Simulation summary

ScNaSSe in R3m, no. 160 / DD-r²SCANH / theoretical bandgap energy: 3.01 eV
BaMgS2O8 in R-3, no. 148 / r²SCAN+D3(BJ)-ATM / mean clamped-ion dielectric constant: 2.635 / polarization-averaged long-wavelength refractive index: 1.623 / refractive index difference ne − no: -0.029